First-principles data

formula  space group  method  density of states within about 0.4 eV of the Fermi level [states/eV per atom]
Nb3MoN4  P-6m2  r²SCAN  0.316